According to r2SCAN, ScYO3 (P63cm) has a band-gap shift per unit pressure of 7.4 meV/GPa, a theoretical V(dE_g/dV) of -1.20 eV, a theoretical dE_g^dir/d ln V of -1.20 eV and a bulk modulus (K) of 162 GPa.
At the r²SCAN shifted to the HSE06 gap level, TaMgBiO5 (Pbca) shows an optical absorption edge at 1 μm⁻¹ (direct transitions only) of 4.62 eV, a theoretical onset–gap separation (E_onset − E_gap) of 0.29 eV, an optical absorption edge at 10 μm⁻¹ (direct transitions only) of 4.84 eV, a direct-transition absorption coefficient α(589 nm) of 0.00 per μm and an ideal PCE at 0.5 μm absorber thickness (direct transitions only) of 0.0 %.